Relaxed structures from a DFT study of Co substituting for Al at the coincidence interface of Al-terminated θ-CuAl2(001) with O-terminated α-quartz SiO2(0001)

They can include metastable forms and reference structures, such as a clean host or a free molecule. Learned potentials proposed many of the starting structures, and made any amorphous part.

A periodic cell (Al59CoCu30O60Si25, net moment 1 μB), relaxed in r2SCAN with the first 33 atoms held:
175
Lattice="6.0007 6.0007 0 -12.0015 6.0007 0 0.1169 0.6609 22.6178" pbc="T T T"
Al 0.619 3.66 0.053
Al -5.55 5.508 0.087
Al 3.239 3.536 0.199
Al -7.924 4.222 0.271
Cu -5.971 8.107 0.367
Cu 0.267 1.267 0.821
Al 4.254 6.035 0.824
Al -0.19 6.169 0.822
Cu -5.81 2.96 0.87
Al -7.875 6.956 1.012
Cu -3.74 4.125 1.244
Al -4.161 9.247 1.242
Si 0.973 8.276 19.82
Si -8.948 5.575 20.029
Si -3.844 6.82 20.084
Si -0.735 3.488 20.204
Si -7.188 10.127 20.227
O -0.461 8.734 20.315
O -10.153 6.341 20.795
O -2.442 6.659 20.939
O -5.091 6.608 21.023
O 2.003 7.923 21.016
O -8.457 9.69 21.11
O -2.273 10.514 21.092
O 0.512 3.317 21.195
O -2.027 3.926 21.155
Al -1.923 8.589 21.187
O -5.868 10.186 21.176
Cu -9.641 8.009 22.038
Al -5.25 11.638 22.083
Al -3.192 2.905 22.272
Al -2.028 5.475 22.258
Cu 2.129 6.307 22.436
Cu -2.007 7.808 1.086
Cu -9.873 5.675 1.41
Cu -1.155 3.582 1.734
Cu -4.209 6.754 1.764
Cu 1.927 7.008 1.812
Cu -7.183 9.671 1.974
Al -2.245 5.64 2.867
Al 0.819 4.778 3.008
Al -5.207 4.754 3.091
Al -6.15 7.678 3.117
Al -0.212 7.683 3.118
Al -0.304 1.607 3.161
Al -3.218 2.812 3.242
Al 2.721 2.839 3.22
Al 3.775 5.619 3.341
Al -8.096 5.719 3.289
Al -3.021 8.542 3.355
Al -5.074 10.501 3.388
Cu -7.095 3.693 4.222
Cu -1.146 3.725 4.22
Cu -10.203 6.693 4.173
Cu -4.163 6.662 4.345
Cu 1.807 6.719 4.293
Cu -7.175 9.655 4.445
Al -2.116 1.634 5.461
Al -5.068 2.735 5.483
Al 0.873 2.694 5.469
Al -3.159 4.672 5.465
Al -6.169 5.734 5.491
Al -8.148 7.626 5.516
Al -3.202 10.579 5.498
Al -6.233 11.748 5.547
Al 2.724 4.608 5.612
Al -0.086 5.621 5.595
Al -2.036 7.502 5.573
Al -5.134 8.688 5.607
Cu -1.172 3.617 6.614
Cu -1.123 9.64 6.577
Cu -10.181 6.605 6.68
Cu -4.146 6.682 6.791
Cu 1.922 6.688 6.776
Cu -7.177 9.712 6.887
Co 1.057 4.319 7.527
Al -7.951 5.768 7.653
Al -3.113 2.717 7.819
Al -5.026 4.617 7.824
Al -0.145 7.504 7.771
Al -2.163 5.662 7.922
Al -3.122 8.682 7.917
Al -5.111 10.554 7.893
Al -9.185 8.6 8.002
Al 0.228 1.99 8.128
Al -6.096 7.756 8.057
Al 3.226 5.191 8.262
Cu -0.991 9.545 8.872
Cu -1.169 3.732 8.976
Cu -10.024 6.387 9.096
Cu -4.127 6.791 9.343
Cu 1.997 6.942 9.317
Cu -7.15 9.724 9.454
Al 0.899 4.186 10.091
Al -8.569 4.695 10.104
Al -7.945 7.276 10.092
Al -5.958 5.373 10.254
Al 0.568 8.549 10.31
Al -2.132 7.905 10.419
Al -2.394 2.502 10.577
Al -5.509 11.151 10.628
Al -1.631 5.282 10.812
Al 3.428 5.603 10.883
Al -5.556 8.195 10.858
Al 1.596 1.89 10.98
O -5.294 4 11.497
O -0.019 5.061 11.642
O -2.468 9.536 11.556
O 4.199 7.169 11.711
O -4.945 9.76 11.737
O -2.7 4.007 11.773
O -8.784 7.633 11.772
O -11.355 6.558 11.894
O 2.46 5.417 12.322
O -6.271 7.663 12.408
Si -4.106 4.194 12.614
Si -3.627 9.584 12.701
Si -0.642 0.897 12.847
Si 0.979 5.461 12.883
Si -7.733 7.874 13.003
O -4.259 5.673 13.212
O 0.459 6.891 13.493
O -3.517 8.19 13.475
O -8.03 9.349 13.584
O -0.425 2.241 13.66
O -3.589 10.837 13.687
O -4.194 3.099 13.786
O 5.163 5.648 13.829
O 0.943 4.398 14.105
O -8.018 6.853 14.215
Si -3.85 6.826 14.265
Si 1.05 7.917 14.606
Si -7.379 10.355 14.649
Si 0.053 3.273 14.808
Si -8.805 5.624 14.866
O -2.517 6.314 15.017
O -5.027 7.133 15.318
O -1.263 3.966 15.404
O -6.192 9.546 15.415
O -7.752 4.595 15.491
O 2.12 7.112 15.498
O -0.098 8.561 15.551
O 3.552 4.858 15.729
O 0.89 2.484 15.923
O -9.875 6.147 15.949
Si -2.008 5.215 16.092
Si -5.688 8.26 16.272
Si 2.702 5.986 16.505
Si -0.888 9.65 16.457
O -3.281 4.528 16.797
Si -10.504 7.327 16.869
O -1.005 6.005 17.076
O -6.88 7.492 17.051
O 1.498 5.188 17.248
O -5.855 4.577 17.281
O -4.563 8.805 17.296
O 3.676 6.787 17.504
O -1.936 8.938 17.481
O -11.694 6.692 17.754
O -9.349 7.981 17.801
Si -4.389 4.643 17.955
Si 0.216 5.713 18.102
Si -3.343 9.227 18.232
Si -7.825 7.799 18.338
Si 4.901 6.807 18.553
O -4.058 6.056 18.685
O -3.463 10.753 18.72
O 0.751 7.037 18.81
O -4.255 3.449 19.002
O -7.132 9.108 18.969
O -0.375 4.658 19.154
O -1.139 2.183 19.375
O -7.849 6.626 19.457
O 4.689 5.613 19.596
O -3.403 8.387 19.665

A periodic cell (Al59CoCu30O60Si25, net moment 1.6 μB), relaxed in r2SCAN with the first 33 atoms held:
175
Lattice="6.0007 6.0007 0 -12.0015 6.0007 0 0.1169 0.6609 22.6178" pbc="T T T"
Al 0.619 3.66 0.053
Al -5.55 5.508 0.087
Al 3.239 3.536 0.199
Al -7.924 4.222 0.271
Cu -5.971 8.107 0.367
Cu 0.267 1.267 0.821
Al 4.254 6.035 0.824
Al -0.19 6.169 0.822
Cu -5.81 2.96 0.87
Al -7.875 6.956 1.012
Cu -3.74 4.125 1.244
Al -4.161 9.247 1.242
Si 0.973 8.276 19.82
Si -8.948 5.575 20.029
Si -3.844 6.82 20.084
Si -0.735 3.488 20.204
Si -7.188 10.127 20.227
O -0.461 8.734 20.315
O -10.153 6.341 20.795
O -2.442 6.659 20.939
O -5.091 6.608 21.023
O 2.003 7.923 21.016
O -8.457 9.69 21.11
O -2.273 10.514 21.092
O 0.512 3.317 21.195
O -2.027 3.926 21.155
Al -1.923 8.589 21.187
O -5.868 10.186 21.176
Cu -9.641 8.009 22.038
Al -5.25 11.638 22.083
Al -3.192 2.905 22.272
Al -2.028 5.475 22.258
Cu 2.129 6.307 22.436
Cu -2.005 7.802 1.085
Cu -9.874 5.682 1.419
Cu -1.15 3.604 1.74
Cu -4.209 6.757 1.764
Cu 1.945 7.033 1.815
Cu -7.167 9.693 1.978
Al -2.236 5.67 2.86
Al 0.865 4.793 2.98
Al -5.191 4.766 3.099
Al -6.136 7.696 3.121
Al -0.204 7.701 3.115
Al -0.24 1.663 3.151
Al 2.743 2.862 3.249
Al -3.193 2.841 3.27
Al -8.064 5.731 3.288
Al -3.011 8.565 3.338
Al 3.845 5.658 3.365
Al -5.051 10.508 3.395
Cu -10.171 6.698 4.149
Cu -7.087 3.71 4.221
Cu -1.108 3.755 4.22
Cu 1.861 6.74 4.288
Cu -4.154 6.688 4.351
Cu -7.142 9.683 4.46
Al -0.151 5.758 5.416
Al -2.024 1.684 5.519
Al 0.894 2.683 5.531
Al -5.046 2.776 5.467
Al -3.156 4.706 5.466
Al -6.16 5.755 5.488
Al -8.147 7.644 5.523
Al -3.187 10.602 5.495
Al 2.744 4.606 5.642
Al -2.08 7.58 5.577
Al -5.131 8.724 5.633
Al -6.196 11.782 5.568
Cu -1.129 3.791 6.601
Cu -1.11 9.672 6.575
Cu -10.111 6.61 6.677
Cu 1.893 6.708 6.725
Cu -4.161 6.716 6.802
Cu -7.256 9.652 6.896
Co -0.255 1.549 7.532
Al -7.929 5.78 7.663
Al -0.189 7.54 7.723
Al -3.018 2.691 7.819
Al -4.993 4.612 7.825
Al 0.856 4.731 7.852
Al -3.146 8.731 7.932
Al -5.239 10.644 7.892
Al -2.185 5.688 7.95
Al 3.971 5.832 7.962
Al -9.355 8.613 8.04
Al -6.099 7.774 8.089
Cu -0.97 9.553 8.869
Cu -1.135 3.688 8.978
Cu -10.017 6.331 9.089
Cu 1.986 6.836 9.216
Cu -4.121 6.788 9.361
Cu -7.248 9.741 9.433
Al -8.542 4.698 10.127
Al -7.979 7.289 10.067
Al -5.947 5.348 10.264
Al 0.572 8.482 10.293
Al 0.727 4.029 10.414
Al -2.113 7.908 10.405
Al -2.42 2.444 10.551
Al -5.547 11.091 10.6
Al -1.713 5.269 10.805
Al 3.35 5.528 10.773
Al -5.591 8.142 10.869
Al -10.437 7.744 10.991
O -5.32 3.94 11.499
O -2.476 9.52 11.558
O -2.744 3.962 11.738
O 4.117 7.109 11.707
O -4.966 9.712 11.714
O -0.166 5.001 11.775
O -8.813 7.596 11.78
O -11.433 6.463 11.889
O 2.341 5.306 12.199
O -6.301 7.645 12.43
Si -4.132 4.15 12.607
Si -3.65 9.545 12.686
Si -0.714 0.854 12.834
Si 0.931 5.427 12.923
Si -7.768 7.842 13.014
O -4.281 5.632 13.203
O -3.531 8.143 13.447
O 0.471 6.873 13.517
O -0.439 2.209 13.624
O -8.074 9.314 13.606
O -3.621 10.787 13.689
O -4.184 3.07 13.798
O 5.082 5.632 13.848
O 0.946 4.37 14.148
O -8.053 6.812 14.218
Si -3.854 6.785 14.251
Si 1.069 7.894 14.63
Si -7.403 10.316 14.664
Si 0.039 3.218 14.798
Si -8.822 5.57 14.863
O -2.51 6.265 14.984
O -5.009 7.105 15.325
O -1.275 3.91 15.405
O -6.187 9.513 15.391
O -7.749 4.546 15.466
O 2.143 7.069 15.498
O -0.071 8.535 15.583
O 3.553 4.8 15.777
O 0.878 2.41 15.896
O -9.877 6.081 15.968
Si -2.005 5.18 16.077
Si -5.675 8.241 16.266
Si 2.711 5.952 16.526
Si -0.881 9.633 16.461
O -3.284 4.519 16.796
Si -10.501 7.281 16.866
O -0.994 5.977 17.049
O -6.866 7.483 17.055
O -5.858 4.579 17.277
O 1.503 5.17 17.276
O -4.555 8.807 17.285
O 3.687 6.773 17.508
O -1.931 8.93 17.489
O -11.684 6.667 17.773
O -9.343 7.962 17.776
Si -4.391 4.643 17.954
Si 0.211 5.71 18.103
Si -3.34 9.224 18.231
Si -7.822 7.796 18.331
Si 4.907 6.801 18.56
O -4.058 6.057 18.683
O -3.458 10.751 18.72
O 0.739 7.046 18.797
O -4.257 3.451 19.003
O -7.142 9.114 18.961
O -0.389 4.671 19.163
O -1.131 2.187 19.366
O -7.851 6.629 19.457
O 4.685 5.618 19.613
O -3.407 8.387 19.664

A periodic cell (Al59CoCu30O60Si25, net moment 0.6 μB), relaxed in r2SCAN with the first 33 atoms held:
175
Lattice="6.0007 6.0007 0 -12.0015 6.0007 0 0.1169 0.6609 22.6178" pbc="T T T"
Al 0.619 3.66 0.053
Al -5.55 5.508 0.087
Al 3.239 3.536 0.199
Al -7.924 4.222 0.271
Cu -5.971 8.107 0.367
Cu 0.267 1.267 0.821
Al 4.254 6.035 0.824
Al -0.19 6.169 0.822
Cu -5.81 2.96 0.87
Al -7.875 6.956 1.012
Cu -3.74 4.125 1.244
Al -4.161 9.247 1.242
Si 0.973 8.276 19.82
Si -8.948 5.575 20.029
Si -3.844 6.82 20.084
Si -0.735 3.488 20.204
Si -7.188 10.127 20.227
O -0.461 8.734 20.315
O -10.153 6.341 20.795
O -2.442 6.659 20.939
O -5.091 6.608 21.023
O 2.003 7.923 21.016
O -8.457 9.69 21.11
O -2.273 10.514 21.092
O 0.512 3.317 21.195
O -2.027 3.926 21.155
Al -1.923 8.589 21.187
O -5.868 10.186 21.176
Cu -9.641 8.009 22.038
Al -5.25 11.638 22.083
Al -3.192 2.905 22.272
Al -2.028 5.475 22.258
Cu 2.129 6.307 22.436
Cu -2.003 7.809 1.09
Cu -9.865 5.678 1.402
Cu -1.131 3.611 1.752
Cu -4.199 6.755 1.761
Cu 1.943 7.043 1.811
Cu -7.145 9.713 1.951
Al -2.227 5.672 2.861
Al 0.873 4.802 2.993
Al -5.185 4.77 3.101
Al -6.124 7.712 3.107
Al -0.205 7.715 3.118
Al -0.238 1.663 3.167
Al 2.773 2.86 3.243
Al -3.173 2.854 3.263
Al -8.075 5.753 3.299
Al -3.004 8.581 3.344
Al 3.83 5.669 3.351
Al -5.031 10.534 3.384
Cu -7.082 3.731 4.225
Cu -1.091 3.767 4.241
Cu -10.164 6.72 4.196
Cu -4.142 6.695 4.343
Cu 1.845 6.761 4.28
Cu -7.127 9.694 4.419
Al -2.05 1.702 5.505
Al 0.941 2.731 5.49
Al -5.046 2.829 5.464
Al -3.118 4.727 5.476
Al -6.16 5.782 5.482
Al -0.134 5.766 5.459
Al -8.115 7.673 5.531
Al -3.185 10.631 5.522
Al -6.188 11.781 5.546
Al 2.753 4.663 5.624
Al -2.049 7.607 5.573
Al -5.112 8.738 5.602
Cu -1.058 3.755 6.643
Cu -1.109 9.712 6.588
Cu -10.116 6.68 6.718
Cu 1.898 6.778 6.713
Cu -4.122 6.742 6.781
Cu -7.218 9.723 6.846
Al -3.132 2.9 7.746
Al -7.926 5.829 7.7
Al -0.162 7.646 7.756
Al -2.118 5.747 7.915
Al 3.904 5.883 7.905
Al -3.121 8.759 7.918
Al -5.174 10.633 7.872
Al -0.077 1.714 7.956
Al -5.069 4.764 7.96
Al 0.867 4.861 8.003
Al -9.309 8.772 7.985
Al -6.036 7.899 8.095
Cu -1.023 9.643 8.897
Cu -1.148 3.755 9.031
Cu -10.051 6.387 9.121
Cu 1.983 7.069 9.164
Cu -4.04 6.827 9.335
Cu -7.325 9.932 9.345
Co -6.402 6.06 9.543
Al -8.066 7.61 10.053
Al -8.339 4.916 10.31
Al 0.505 8.599 10.344
Al -2.15 7.993 10.389
Al -2.462 2.459 10.561
Al 0.656 4.009 10.621
Al 3.304 5.611 10.643
Al -5.518 10.967 10.598
Al -1.857 5.3 10.833
Al -5.59 7.802 11.04
Al -10.539 7.678 11.066
O -2.481 9.604 11.6
O -2.862 3.93 11.705
O -5.004 9.54 11.675
O 2.026 5.106 11.801
O 4.012 7.037 11.76
O -8.869 7.666 11.798
O -5.403 3.439 11.867
O -0.401 4.99 11.909
O -11.509 6.34 11.916
O -6.368 7.571 12.608
Si -4.183 3.996 12.711
Si -3.694 9.459 12.674
Si 0.839 5.407 12.886
Si 5.224 6.789 12.858
Si -7.861 7.819 13.08
O -4.358 5.52 13.226
O -3.528 8.008 13.343
O 0.638 6.889 13.476
O -0.443 2.166 13.598
O -8.139 9.299 13.673
O -3.74 10.639 13.756
O 4.986 5.614 13.918
O -3.955 3.046 14.016
O 0.986 4.337 14.091
Si -3.855 6.686 14.221
O -8.28 6.777 14.226
Si 1.157 7.866 14.68
Si -7.422 10.267 14.731
Si 0.088 3.169 14.761
Si -8.909 5.467 14.881
O -2.488 6.168 14.925
O -4.947 7.079 15.339
O -1.188 3.865 15.433
O -7.738 4.515 15.425
O -6.175 9.462 15.386
O 2.105 6.944 15.581
O -0.058 8.498 15.55
O 0.966 2.333 15.807
O 3.575 4.712 15.897
O -9.923 5.939 16.04
Si -1.958 5.136 16.061
Si -5.633 8.209 16.27
Si -0.853 9.614 16.425
Si 2.714 5.87 16.614
O -3.216 4.496 16.828
Si -10.483 7.229 16.852
O -0.949 5.969 17.009
O -6.817 7.455 17.074
O -5.81 4.562 17.214
O -4.522 8.805 17.278
O 1.52 5.086 17.38
O 3.677 6.751 17.55
O -1.898 8.941 17.482
O -9.311 7.916 17.735
O -11.691 6.699 17.774
Si -4.365 4.637 17.943
Si 0.208 5.702 18.119
Si -3.311 9.224 18.226
Si -7.802 7.782 18.326
Si 4.912 6.804 18.577
O -4.061 6.056 18.681
O -3.447 10.747 18.721
O 0.738 7.05 18.788
O -4.263 3.455 19.007
O -7.154 9.12 18.952
O -0.438 4.697 19.183
O -1.136 2.194 19.368
O -7.845 6.63 19.467
O 4.707 5.627 19.636
O -3.393 8.384 19.658

A slab (Al59CoCu30O60Si25, net moment 2.8 μB), relaxed in r2SCAN with the first 33 atoms held:
175
Lattice="6.0007 6.0007 0 -12.0015 6.0007 0 0 0 34.44" pbc="T T F"
Si 0.973 8.276 14.96
Si -8.948 5.575 15.169
Si -3.844 6.82 15.224
Si -0.735 3.488 15.343
Si -7.188 10.127 15.366
O -0.461 8.734 15.455
O -10.153 6.341 15.935
O -2.442 6.659 16.078
O 3.544 3.689 16.25
O -8.274 4.513 16.232
O -5.091 6.608 16.162
O 2.003 7.923 16.155
O 0.512 3.317 16.334
O -2.027 3.926 16.295
Al -1.923 8.589 16.326
O -5.868 10.186 16.315
Al -11.251 5.637 17.222
Cu -9.641 8.009 17.177
Al -3.192 2.905 17.411
Al -2.028 5.475 17.397
Cu 2.129 6.307 17.576
Al 0.736 4.32 17.81
Al -5.433 6.169 17.845
Al 3.356 4.197 17.956
Al -7.807 4.883 18.028
Cu -5.854 8.768 18.124
Cu 0.384 1.928 18.578
Cu -5.693 3.621 18.627
Al 4.371 6.695 18.581
Al -0.073 6.829 18.58
Al -7.758 7.617 18.769
Cu -3.624 4.786 19.001
Al -4.044 9.908 18.999
O -8.611 7.802 6.537
O -3.506 9.715 6.5
O -0.246 0.688 6.578
O -3.261 3.974 6.571
O 1.54 5.703 6.675
O -10.895 6.519 7.419
O -6.269 7.83 7.606
O -2.166 4.125 7.748
O 2.667 5.832 7.821
Si -4.077 9.253 7.904
Si -7.91 7.767 7.986
Si -3.747 4.031 8.113
O -5.754 9.1 8.08
Si -0.337 0.579 8.188
Si 1.138 5.422 8.216
O -3.461 7.804 8.329
O -4.452 5.33 8.738
O -4.343 2.748 8.841
O 0.854 3.965 8.792
O -8.239 6.419 8.813
O 5.197 5.303 8.987
O -8.242 8.998 8.995
O -0.687 1.846 9.103
O 0.288 6.515 9.056
O -3.822 10.294 9.145
Si -3.896 6.704 9.4
Si -0.031 3.113 9.838
Si -7.515 10.151 9.838
Si -8.954 5.437 9.857
Si 0.896 7.781 9.875
O -2.595 6.331 10.291
O -1.213 4.039 10.405
O -5.057 7.264 10.377
O 3.325 4.897 10.691
O -0.261 8.587 10.651
O -7.796 4.747 10.751
O -9.933 6.253 10.875
O 1.95 7.184 10.941
O -6.459 9.518 10.896
O 0.88 2.592 11.074
Si -1.938 5.209 11.224
Si -5.687 8.236 11.476
Si -6.907 3.724 11.588
Si 2.694 5.965 11.696
Si -10.466 7.372 11.904
O -3.104 4.443 12.048
O -0.882 5.972 12.18
O -5.738 4.554 12.346
O -6.723 7.332 12.34
O -4.511 8.784 12.453
O 1.608 5.117 12.573
O 3.806 6.694 12.605
O -1.877 9.013 12.704
O -9.252 7.946 12.83
O 0.416 0.739 12.906
Si -4.312 4.619 13.086
Si 0.268 5.689 13.272
Si -3.317 9.238 13.384
Si -7.78 7.762 13.475
Si -1.005 0.797 13.673
O -4.025 6.045 13.836
O -9.486 4.76 13.883
O 0.761 7.035 13.976
O -7.145 9.104 14.12
O -4.253 3.469 14.194
O -0.401 4.702 14.353
O -1.113 2.177 14.514
O -7.861 6.65 14.663
O 4.764 5.63 14.765
O -3.392 8.397 14.839
Cu -1.884 8.472 18.872
Cu -9.758 6.351 19.2
Cu -1.037 4.273 19.511
Cu -4.093 7.402 19.528
Cu 2.033 7.695 19.589
Cu -7.022 10.362 19.691
Al -2.13 6.311 20.617
Al -5.13 5.417 20.844
Al 0.926 5.456 20.771
Al -0.207 2.304 20.897
Al 2.855 3.515 20.905
Al -6.019 8.346 20.85
Al -0.11 8.396 20.879
Al -3.104 3.505 21.034
Al 3.89 6.317 21.073
Al -7.965 6.379 21.077
Al -2.88 9.204 21.112
Al -4.883 11.148 21.157
Cu -10.098 7.382 21.875
Cu -1.028 4.413 22.015
Cu -6.991 4.372 22.075
Cu -4.053 7.312 22.078
Cu 1.901 7.406 22.055
Cu -7.018 10.329 22.105
Al 0.994 3.402 23.19
Al -3.053 5.352 23.243
Al -8.058 8.313 23.215
Al -0.115 0.423 23.257
Al -2.021 2.343 23.287
Al -4.993 3.448 23.3
Al -9.073 5.251 23.334
Al 2.853 5.298 23.323
Al -6.092 6.424 23.299
Al -0.132 6.452 23.251
Al -4.959 9.366 23.338
Al -2.054 8.385 23.494
Cu -1.031 4.382 24.442
Cu -10.079 7.359 24.387
Cu -7.001 4.408 24.511
Cu -4.083 7.346 24.501
Cu 1.936 7.375 24.473
Cu -7.072 10.352 24.466
Al -0.099 2.309 25.586
Al 2.876 3.383 25.597
Al -8.054 6.404 25.609
Al -2.026 6.43 25.611
Al 3.992 6.404 25.632
Al -6.117 8.323 25.636
Al -0.12 8.349 25.648
Co -3.178 9.561 25.567
Al -4.938 11.244 25.584
Al -3.067 3.409 25.654
Al -4.977 5.3 25.674
Al 0.992 5.326 25.667
Cu -7.001 4.421 26.94
Cu -1.027 4.362 26.923
Cu -10.076 7.342 26.863
Cu -4.14 7.314 26.923
Cu -7.054 10.347 26.892
Cu 1.945 7.353 26.957
Al -2.162 8.44 27.672
Al -9.12 5.244 27.8
Al -0.273 6.57 27.831
Al -4.917 9.448 27.785
Al -0.045 0.329 27.879
Al -1.885 2.212 27.85
Al 1.038 3.401 27.87
Al -4.917 3.476 27.89
Al 2.877 5.245 27.874
Al -3.078 5.311 27.9
Al -6.286 6.565 27.86
Al -8.142 8.404 27.962

A slab (Al59CoCu30O60Si25, net moment 3.1 μB), relaxed in r2SCAN with the first 33 atoms held:
175
Lattice="6.0007 6.0007 0 -12.0015 6.0007 0 0 0 34.44" pbc="T T F"
Si 0.973 8.276 14.96
Si -8.948 5.575 15.169
Si -3.844 6.82 15.224
Si -0.735 3.488 15.343
Si -7.188 10.127 15.366
O -0.461 8.734 15.455
O -10.153 6.341 15.935
O -2.442 6.659 16.078
O 3.544 3.689 16.25
O -8.274 4.513 16.232
O -5.091 6.608 16.162
O 2.003 7.923 16.155
O 0.512 3.317 16.334
O -2.027 3.926 16.295
Al -1.923 8.589 16.326
O -5.868 10.186 16.315
Al -11.251 5.637 17.222
Cu -9.641 8.009 17.177
Al -3.192 2.905 17.411
Al -2.028 5.475 17.397
Cu 2.129 6.307 17.576
Al 0.736 4.32 17.81
Al -5.433 6.169 17.845
Al 3.356 4.197 17.956
Al -7.807 4.883 18.028
Cu -5.854 8.768 18.124
Cu 0.384 1.928 18.578
Cu -5.693 3.621 18.627
Al 4.371 6.695 18.581
Al -0.073 6.829 18.58
Al -7.758 7.617 18.769
Cu -3.624 4.786 19.001
Al -4.044 9.908 18.999
O -8.612 7.801 6.537
O -3.504 9.714 6.499
O -0.25 0.677 6.575
O -3.266 3.972 6.569
O 1.549 5.705 6.676
O -10.897 6.512 7.413
O -6.268 7.832 7.604
O -2.166 4.127 7.741
O 2.672 5.834 7.825
Si -4.076 9.254 7.904
Si -7.909 7.769 7.985
Si -3.746 4.031 8.113
O -5.753 9.102 8.08
Si -0.336 0.577 8.186
Si 1.143 5.425 8.216
O -3.459 7.805 8.329
O -4.451 5.331 8.737
O -4.337 2.749 8.847
O 0.857 3.968 8.792
O -8.237 6.421 8.813
O 5.2 5.306 8.994
O -8.24 9 8.993
O -0.684 1.849 9.095
O 0.29 6.519 9.053
O -3.82 10.295 9.144
Si -3.895 6.704 9.4
Si -0.03 3.114 9.835
Si -7.515 10.151 9.839
Si -8.952 5.438 9.857
Si 0.897 7.781 9.877
O -2.595 6.33 10.291
O -1.213 4.038 10.401
O -5.057 7.263 10.376
O -0.261 8.588 10.65
O 3.324 4.895 10.692
O -7.794 4.749 10.751
O -9.932 6.253 10.874
O 1.948 7.181 10.944
O -6.46 9.517 10.897
O 0.88 2.592 11.071
Si -1.937 5.208 11.223
Si -5.686 8.235 11.476
Si -6.906 3.725 11.588
Si 2.694 5.963 11.698
Si -10.465 7.373 11.903
O -3.102 4.442 12.049
O -0.879 5.97 12.178
O -5.736 4.554 12.345
O -6.722 7.33 12.341
O -4.51 8.783 12.452
O 1.61 5.115 12.577
O 3.808 6.692 12.605
O -1.876 9.014 12.703
O -9.251 7.947 12.828
O 0.417 0.74 12.905
Si -4.311 4.619 13.086
Si 0.269 5.689 13.272
Si -3.316 9.238 13.384
Si -7.779 7.762 13.475
Si -1.004 0.797 13.673
O -4.025 6.045 13.836
O -9.486 4.76 13.882
O 0.761 7.035 13.976
O -7.144 9.104 14.12
O -4.252 3.469 14.194
O -0.402 4.703 14.353
O -1.113 2.177 14.514
O -7.862 6.651 14.663
O 4.766 5.631 14.766
O -3.392 8.397 14.839
Cu -1.886 8.469 18.866
Cu -9.755 6.348 19.193
Cu -1.028 4.285 19.51
Cu -4.094 7.397 19.546
Cu 2.033 7.698 19.58
Cu -7.022 10.367 19.695
Al -2.119 6.32 20.639
Al 0.966 5.435 20.74
Al -0.194 2.305 20.906
Al 2.883 3.494 20.926
Al -5.099 5.395 20.881
Al -6.024 8.346 20.853
Al -0.104 8.395 20.892
Al -3.08 3.493 21.018
Al 3.909 6.324 21.082
Al -7.96 6.388 21.075
Al -2.88 9.225 21.109
Al -4.908 11.174 21.153
Cu -10.089 7.379 21.913
Cu -1.009 4.41 21.991
Cu 1.918 7.399 22.03
Cu -6.988 4.379 22.096
Cu -4.045 7.319 22.087
Cu -7.021 10.334 22.127
Al 1.009 3.398 23.2
Al -0.071 6.414 23.211
Al -0.136 0.46 23.278
Al -4.963 3.432 23.313
Al -9.089 5.315 23.32
Al -3.047 5.303 23.26
Al 2.879 5.3 23.323
Al -6.09 6.42 23.32
Al -8.049 8.319 23.259
Al -4.998 9.382 23.325
Al -2.072 2.409 23.355
Al -1.964 8.289 23.383
Cu -0.989 4.401 24.407
Cu 1.934 7.368 24.446
Cu -7.046 4.379 24.512
Cu -10.078 7.365 24.451
Cu -4.058 7.366 24.482
Cu -7.05 10.365 24.515
Co -3.144 3.559 25.533
Al -0.129 2.348 25.583
Al -4.905 5.233 25.625
Al 1.024 5.312 25.607
Al -2.015 6.37 25.607
Al 3.962 6.448 25.619
Al -0.07 8.321 25.645
Al 2.908 3.381 25.67
Al -8.02 6.429 25.652
Al -6.107 8.314 25.682
Al -3.111 9.421 25.666
Al -5.017 11.335 25.693
Cu -0.993 4.403 26.843
Cu -7.028 4.337 26.947
Cu -4.055 7.341 26.925
Cu 1.903 7.327 26.879
Cu -10.077 7.353 26.956
Cu -7.044 10.378 26.976
Al -2.139 2.464 27.668
Al -0.28 0.591 27.825
Al -4.867 3.448 27.804
Al -3.06 5.244 27.823
Al 1.019 3.452 27.874
Al -9.104 5.263 27.902
Al 2.858 5.294 27.881
Al -6.11 6.399 27.871
Al -0.137 6.429 27.888
Al -7.965 8.257 27.909
Al -1.993 8.264 27.903
Al -4.938 9.427 27.905
